Calculations on the initial uptake of RuO4 with no inhibitor on bare copper(100) versus amorphous SiO2, OH coverage 4.1 nm⁻² (gas-phase precursor at a pressure of 10 Pa) with transition-state theory on r²SCAN+rVV10 (no better than guessing on published processes) (remark: this method missed its lab check on sticking probabilities; first steps on ideal surfaces, not a film's selectivity; one patch of a glass that a learned potential made; the limits are for a further step that takes 1 s or no time; the slab has a lower form; this approach missed its lab check on selectivity; uptake on Cu(100) may be too high) yield a minimum log10 ratio of the uptake rate on Cu(100) to that on SiO2 at 150 °C of 11.3, a minimum log10 ratio of the uptake rate on Cu(100) to that on SiO2 at 250 °C of 10.0, a minimum log10 ratio of the uptake rate on Cu(100) to that on SiO2 at 350 °C of 9.1, an upper limit of log10 of the uptake rate on Cu(100) over that on SiO2 at 150 °C of 23.4, an upper limit of log10 of the uptake rate on Cu(100) over that on SiO2 at 250 °C of 22.0 and an upper limit of log10 of the uptake rate on Cu(100) over that on SiO2 at 350 °C of 21.1.